DFT results

HSE06 gives hydrogen interstitial near the interface between orthorhombic Hf0.5Zr0.5O2(100) and amorphous Al2O3 (1.4 Å from interface 1 in a-Al2O3, bonded to 1 O for q = +1 and to 1 Hf + 1 Zr for q = -1) (remark: one site in one model; a metastable level; the H stays a proton, with its electrons on the stack's own atoms; its depth differs with its charge; this method missed its lab check) an ε(+1/0) − E_VBM (orthorhombic Hf0.5Zr0.5O2) of 5.24 eV, an ε(+1/0) below the CBM of orthorhombic Hf0.5Zr0.5O2 of 0.32 eV, a thermodynamic transition level ε(+1/0) relative to the valence band maximum of amorphous Al2O3 of 4.86 eV, an EC − Et (+1/0, a-Al2O3) of 0.58 eV, an ε(0/-1) − E_VBM (orthorhombic Hf0.5Zr0.5O2) of 3.35 eV and an ε(0/-1) below the CBM of orthorhombic Hf0.5Zr0.5O2 of 2.22 eV.